Simulation summary

| Compound | Space group | Case | Theory | Remark | Result |
|---|---|---|---|---|---|
| monoclinic BaCuCrTe3 (010) surface | #11 | 4.2-Å-thick slab | PBEsol | - | max. atomic spin moment ms 3.038 Bohr magnetons |
| chalcopyrite ZnSiP2 | #122 | Rh at the Zn position (RhZn), 1 out of 8 | GAM | - | energy of substitution 0.78 eV |
| tetragonal Sr2Pd4PSb3 | #115 | Cd at the Sb position (CdSb) (4-fold site), 1 out of 12 | PET-OMat-S (machine-learned potential) | - | energy of substitution 0.63 eV |
| monoclinic ScAl2N3 | #8 | C at the N position (CN) (site 2 of 6), x_C = 5.56% | SCAN | - | M_tot per cell 1 Bohr magnetons; max. atomic spin moment ms 0.323 Bohr magnetons |
| HfCo5 | F-43m | Ni substituting for Co (16-fold site), 1 in 20 | SevenNet-l3i5 (machine-learned potential) | - | energy of substitution -0.03 eV |
| tetragonal Zr3Fe2Au | #123 | - | EAM (force field) | - | compression modulus 136 GPa |
| monoclinic CsRbH2Br2Cl2 | #5 | - | HSE06 | - | Debye temperature (elastic) 129.1 K |
| tetragonal Y2Pd2In (100) surface | #127 | 7.7-Å-thick slab | HISS | doubtful | electronic density of states near the Fermi level (within about 0.2 eV) 0.498 states/eV per atom |
| Ag6ZnGa5 | C2/m | - | HSE06 | - | electronic density of states near the Fermi level (within about 0.4 eV) 0.272 states/eV per atom |
| trigonal ScNiAl | #157 | Ge at the Al position (GeAl), 1 out of 9 | r2SCAN+SOC | - | electronic density of states near the Fermi level (within about 0.4 eV) 0.625 states/eV per atom |
| orthorhombic GeS2 (010) surface | #43 | 15.0-Å-thick slab | PBEsol | - | surface energy 0.27 J m⁻² |
| cubic Ba2As | #225 | neutral vacant Ba site (VBa), cell size N_atoms = 24 | r2SCAN | - | mean outward relaxation of the nearest neighbours around the defect 0.176 Å; maximum atomic displacement in the host lattice 0.404 Å |